Within HISS, an O vacancy in amorphous In-Ga-Zn oxide (In:Ga:Zn = 2:1:3) (162-atom sample no. 6) (remark: a learned potential made the glass; not checked against measurements) is found to have an E_c − E(+2/0), lowest-energy site for each charge state of -0.15 eV. nitrogen substituting for oxygen in amorphous gallium zinc oxide with Ga:Zn = 1:1 (at an O site with original bond lengths of 1.83 and 1.84 Å (Ga–O) and 1.98 Å (Zn–O)) was studied in hybrid DFT (HSE06) (remark: a learned potential made the glass; not checked against measurements, and a related check on crystals missed; the RPA puts such levels lower in energy; one site in one model), where its (+/−) level's depth below the conduction band minimum equals 1.99 eV.